Calculated properties

Calculations on Mo((CH3)3CN)2Cl2 adsorbed on Mo(110) with r2SCAN+rVV10//rev-vdW-DF2 (remark: the same calculation in rev-vdW-DF2 missed its lab check on binding energies; some starts fell apart, so it may be short-lived) yield an adsorption free energy in the harmonic approximation at 200 °C and 10 Pa of -4.59 eV, an adsorption free energy in the harmonic approximation at 300 °C and 10 Pa of -4.26 eV and an adsorption free energy in the harmonic approximation at 400 °C and 10 Pa of -3.93 eV.